DFT-PBEsol predicts that the (110) surface of zinc-blende AlAs in F-43m (4.1 Å film) has an ionization potential of 5.67 eV. In the lab, AlAs (F-43m) shows an ionisation energy of 6 eV.

DFT (LDA) gives GaAgSbCl (11-20) in R3m (6.5-Å-thick slab) an ionization potential of 5.37 eV.

DFT (LDA) gives CuAl (11-20) in P-6m2 (12.4-Å-thick slab) a density of states within about 0.2 eV of the Fermi level of 0.298 states/eV per atom.

DFT (r2SCAN) predicts that zinc-blende GdO (110) (7.6-Å-thick slab) (remark: not the ground state; doubtful: it includes the strain energy of another functional's geometry) has a surface energy of 0.75 J/m².